Computed values

r2SCAN on r2SCAN+rVV10 geometries run on glassy GeSe2, reaction Se-Se + HBr → Se-Br + H-Se of one molecule with one Se-Se bond, mean from a sample of 3 typical bonds (remark: barely checked against measurements; a learned potential made the glass; probably about 0.2 eV too low, to judge by coupled cluster on molecules; many such bonds gave no path; at some sites the attacked bond doesn't fully break; at some sites it includes a lasting rearrangement of the glass) finished: energy of the transition state with respect to the separated reactants (free molecule and glass) = 1.42 eV
PBE0-D3(BJ) on r2SCAN+rVV10 geometries run on a-SiBCN (8 at.% H, Si28B24N54C8H10 supercell), reaction B-N + HBr → B-Br + H-N of one molecule with one B-N bond, attack on the B of one BN3 unit, at a 1.47 Å bond selected for a low-lying product, leaving N shared by 3 B at 96° and 118° to that bond (remark: barely checked against measurements; the glass is a bond-switching model; this glass's gap and easiest reactions may be those of defects; probably about 0.2 eV too low, to judge by coupled cluster on molecules; the attacked bond doesn't fully break) finished: energy of the transition state with respect to the separated reactants (free molecule and glass) = 1.16 eV, activation barrier ΔE‡ referenced to the molecule's most stable precursor state at the bond = 1.60 eV
rev-vdW-DF2//r2SCAN+rVV10 run on hydroxylated monoclinic HfO2(-111), with 2.3 terminal OH and 2.3 bridging OH per nm², reaction O-H* + SiH2(NHtBu)2 → O-SiH2(NHtBu)* + tBuNH2 (first ligand exchange), 1.31 nm² cell (remark: r2SCAN+rVV10 missed its lab check on barriers; the saddle may be that of another motion) finished: E(TS) − E(separated reactants) = -0.78 eV, reverse barrier, transition-state energy minus that of an intermediate = 0.23 eV
HSE06-D3(BJ)//r2SCAN+rVV10 with a ωB97M-V cluster correction run on β-Si3N4(0001) with 6.0 NH2 and 6.0 NH per nm², reaction N-InMe2* + N2H4 → N-InMe(NHNH2)* + CH4 (co-reactant's ligand exchange; following N-H* + InMe3 → N-InMe2* + CH4; the grafted In is bonded to one N and two NH2 of the surface), 1.50 nm² cell (remark: r2SCAN+rVV10 missed its lab check on barriers) finished: E(TS) − E(separated reactants) = 0.92 eV, reverse energy barrier from the product state before desorption = 1.57 eV
HSE06-D3(BJ)//r2SCAN+rVV10 with a CCSD(T) cluster correction run on Si(111):Cl with one Cl per top Si, etch step (*Si)2SiCl2 + Cl(g) → (*Si)SiCl3 + *Si• (Cl• breaking the Si-Si back bond; once the site has reacted with 1 Cl2), in-plane supercell area: 1.15 nm2 (remark: this method missed its lab check on barriers; an adsorbed atom starts beneath the surface; includes the strain of a crowded layer; semilocal DFT tends to lower or remove radicals' barriers; without the halogen atom's spin-orbit coupling) finished: energy of the TS referenced to the separated reactants = 0.56 eV
rev-vdW-DF2 on r2SCAN+rVV10 geometries run on a-SiOCN (11 at.% H, Si40O40N18C10H14 supercell), reaction Si-C + H2S → Si-SH + H-C of one molecule with one Si-C bond, mean from a sample of 3 typical bonds (remark: barely checked against measurements; the glass is a bond-switching model; probably about 0.2 eV too low, to judge by coupled cluster on molecules; many such bonds gave no path) finished: energy of the transition state with respect to the separated reactants (free molecule and glass) = 2.49 eV, activation barrier ΔE‡ referenced to the molecule's most stable precursor state at the bond = 2.65 eV
rev-vdW-DF2 on r2SCAN+rVV10 geometries run on glassy Si4O5N2, reaction Si-N + HCl → Si-Cl + H-N of one molecule with one Si-N bond, one typical 1.73 Å Si–N bond, bonded neighbours: 2 O and 2 N for the target Si, 3 Si for the outgoing N, whose back-bonds lie at 123° and 125° to the bond (remark: barely checked against measurements; a learned potential made the glass; probably about 0.2 eV too low, to judge by coupled cluster on molecules; the attacked bond doesn't fully break; a higher saddle may lie on the way) finished: energy of the transition state with respect to the separated reactants (free molecule and glass) = 1.13 eV, activation barrier ΔE‡ referenced to the molecule's most stable precursor state at the bond = 0.65 eV
r2SCAN on r2SCAN+rVV10 geometries run on glassy Hf2Si2O5N2, reaction Hf-O + H2 → Hf-H + H-O of one molecule with one Hf-O bond, lowest obtained in a survey of bonds of the same type (remark: barely checked against measurements; a learned potential made the glass; probably about 0.2 eV too low, to judge by coupled cluster on molecules; the search is unsure in glasses with a metal; the attacked bond doesn't fully break; a higher saddle may lie on the way) finished: energy of the transition state with respect to the separated reactants (free molecule and glass) = 0.82 eV
PBE0-D3(BJ) on r2SCAN+rVV10 geometries run on glassy MgAl2O4, reaction Mg-O + HF → Mg-F + H-O of one molecule with one Mg-O bond, site: one bond selected for low TS energy, length: 2.01 Å, attacked Mg neighbours: 5 O, leaving O neighbours: 2 Al + 1 Mg, angles to the bond at O: 98°, 151° (remark: barely checked against measurements; a learned potential made the glass; probably about 0.2 eV too low, to judge by coupled cluster on molecules; the search is unsure in glasses with a metal; the attacked bond doesn't fully break) finished: energy of the transition state with respect to the separated reactants (free molecule and glass) = -0.36 eV
rev-vdW-DF2 on r2SCAN+rVV10 geometries run on glassy SrTiO3, reaction Ti-O + H2 → Ti-H + H-O of one molecule with one Ti-O bond, at one 1.79 Å bond between the attacked Ti (bonded to 5 O) and the leaving O (bonded to 1 Ti and 3 Sr, at 108°, 119° and 131° to the bond), selected for its low transition state (remark: barely checked against measurements; a learned potential made the glass; other bonds change too; probably about 0.2 eV too low, to judge by coupled cluster on molecules; the search is unsure in glasses with a metal; reducing the cations instead may be far more favourable; the attacked bond doesn't fully break) finished: energy of the transition state with respect to the separated reactants (free molecule and glass) = 0.82 eV
rev-vdW-DF2 on r2SCAN+rVV10 geometries run on glassy Zr2Al2O7, reaction Zr-O + H2 → Zr-H + H-O of one molecule with one Zr-O bond, site: one bond selected for low TS energy, length: 2.12 Å, attacked Zr neighbours: 6 O, leaving O neighbours: 2 Al + 1 Zr, angles to the bond at O: 108°, 130° (remark: barely checked against measurements; a learned potential made the glass; probably about 0.2 eV too low, to judge by coupled cluster on molecules; the search is unsure in glasses with a metal; the attacked bond doesn't fully break) finished: energy of the transition state with respect to the separated reactants (free molecule and glass) = 1.20 eV, activation barrier ΔE‡ referenced to the molecule's most stable precursor state at the bond = 0.74 eV
r2SCAN on r2SCAN+rVV10 geometries run on amorphous Ta3N5, reaction Ta-N + H2 → Ta-H + H-N of one molecule with one Ta-N bond, at one 2.01 Å bond picked as typical, with the attacked Ta bonded to 6 N, and the leaving N to 4 Ta at angles of 87°, 94° and 152° to the bond (remark: barely checked against measurements; a learned potential made the glass; probably about 0.2 eV too low, to judge by coupled cluster on molecules; the search is unsure in glasses with a metal; the attacked bond doesn't fully break) finished: energy of the transition state with respect to the separated reactants (free molecule and glass) = 2.06 eV, activation barrier ΔE‡ referenced to the molecule's most stable precursor state at the bond = 1.61 eV